{"formula": "monoclinic WMoP2As2", "sg": "Cm", "xc": "PBEsol", "K0 [GPa]": 179}